{"formula": "MeSO3H adsorbed on amorphous SiO2 with 4.1 OH per nm²", "case": "coverage 0.69 per nm², intact", "xc": "HSE06-D3//r2SCAN+rVV10", "remark": "the same calculation in r2SCAN+rVV10 missed its lab check; distant slab atoms move, so it may depend on the cell's size; one small patch, and a learned potential made the glass; the surface is metastable, as it has a lower form", "Ead (negative values indicate attraction to the surface) [eV]": -1.22}
{"formula": "gas-phase dissociative electron attachment e⁻ + AcOEt → CH3C(O)OCH2 + CH3⁻", "case": "parent molecule: ethyl acetate", "xc": "r2SCAN-D4//ωB97X-D3(BJ)", "remark": "not checked against measurements; a structure keeps a stray imaginary mode", "Eth (thermochemical, 0 K) [eV]": 3.55}
{"formula": "a-HfO₂ with an OH site density of 6.7 sites/nm²", "case": "reaction [C2H3O2]* + HfCp2Cl2 → Cl* + [C2H3O2]Hf(C5H5)2Cl* (HfCp2Cl2 = dichlorobis(cyclopentadienyl)hafnium) at a full inhibitor layer of acetic acid (bound by AcOH + OH* → C2H3O2* + H2O; 6.7 per nm²), 1.19 nm² supercell, gas pressure 10 Pa", "xc": "transition-state theory on ωB97M-V//r2SCAN+rVV10", "remark": "not checked against measurements; a higher saddle may lie on the way; an unconfirmed saddle; in the adsorbed product the ligand only bridges to the surface; one patch of a glass that a learned potential made; with estimated vibrations", "log10(k_rev/s⁻¹) at 250 °C": 10.4}
{"formula": "monoclinic indium gallium zinc oxide", "sg": "P2/m", "case": "N_O–N_O pair, ordered rows of gallium and zinc, defect charge +1, slightly distorted from C_2h to Ci", "xc": "PBEsol at r2SCAN's lattice", "remark": "the defect has a further local mode, which wasn't calculated", "N–N bond length at the defect [Å]": 1.403}
{"formula": "O₂/NH-terminated TiN(111), NH filling the next N layer", "case": "coverage 1.08 × 10¹⁴ cm⁻², molecular state", "xc": "r2SCAN+rVV10", "remark": "an idealized termination; a bond of the surface opens", "shortest O_ads–Ti_surf bond distance [Å]": 1.84, "largest O-O bond length change upon adsorption [Å]": 0.263}
{"formula": "Si0.5Ge0.5(100), with OH on each dimer's Si and H on its Ge, on alternate sides of the row", "case": "band of the bend of GeH bonded to three Si (mixed with the bend of GeH bonded to two Ge and Si; 2 modes per cell), 1.2 nm² cell", "xc": "r2SCAN+rVV10", "remark": "one random arrangement of the alloy", "band composition (share of the assigned motion) [%]": 71}
{"formula": "α-titanium", "xc": "PBEsol", "remark": "not checked against measurements; the lattice has imaginary phonons at 295 K in one or more functionals", "ρλ along the a axis at constant λ [×10⁻¹⁶ Ω m²]": 12.2, "ρλ along the c axis at constant λ [×10⁻¹⁶ Ω m²]": 9.66, "product of bulk resistivity and electron mean free path, averaged over current directions, with constant mean free path [×10⁻¹⁶ Ω m²]": 11.2}
{"formula": "Pca2₁ ZrO₂", "case": "stress-free, single domain, axis 1 the long one and 3 along the polarization as counted from fluorite", "xc": "r2SCAN", "remark": "not checked against measurements", "piezoelectric modulus e33 [C m⁻²]": -1.48, "piezoelectric modulus e31 [C m⁻²]": -1.94, "piezoelectric modulus e32 [C m⁻²]": -1.91, "piezoelectric modulus e15 [C m⁻²]": -0.31, "piezoelectric modulus e24 [C m⁻²]": 0.74}
{"formula": "adsorbate-free Pt(111)", "case": "one impact of a neutral 4 eV Xe atom, target at 0 K, bombarded at 45° to the normal, line of incidence 0.44 and 1.89 Å from two Pt atoms in the top surface plane, depth zero at the highest host atom, negative on the vacuum side", "xc": "r2SCAN molecular dynamics", "remark": "one trajectory, not a mean", "projectile depth at 1.3 fs [Å]": -4.21, "projectile depth at 27.2 fs [Å]": -3.76, "projectile depth at 53.6 fs [Å]": -3.29, "projectile depth at 80.1 fs [Å]": -2.83, "projectile depth at 107.5 fs [Å]": -2.39, "projectile depth at 137.4 fs [Å]": -2.07}
{"formula": "Y(Hf) substitutional point defect at the 180° domain wall with (010) wall plane in FE orthorhombic Pca2_1 Hf₀.₅Zr₀.₅O₂", "case": "tetragonal pattern preserved, polar layers aligned, layered cation ordering alternating along c, charge state -1, defect at (0, 0, 0) in the nonpolar parent cell, one defect per 53 Å² of wall area, wall motion with O remaining inside its cation tetrahedron", "xc": "LDA on r2SCAN+rVV10 geometries", "remark": "not checked against measurements", "ΔE‡ for motion of the undefected domain wall, same area of wall [eV]": 0.080}
{"formula": "gas-phase reaction SiMe2Cl2 + H2O → SiMeCl2(OH) + CH4", "xc": "ωB97M(2)//PBE0-D3(BJ)", "remark": "not checked against measurements; the barrier from the reactants' complex may be much higher", "enthalpy of activation at 298 K (one step, relative to separated reactants) [kJ mol⁻¹]": 193.7}
{"formula": "2-atom Ir nucleus on a Co(0001) substrate", "case": "lowest-lying isomer found, unreacted with the support", "xc": "r2SCAN+rVV10", "remark": "this method missed its lab check", "energy per atom to break the cluster up completely into isolated adatoms on the surface [eV]": 0.13, "E_detach (one atom to an isolated adatom) [eV]": 0.26, "formation energy per metal atom (reference: bulk metal) [eV]": 1.60, "cohesive energy per atom of the adsorbed cluster, including its bonding to the surface, vs. free atoms (positive = bound) [eV]": 5.98}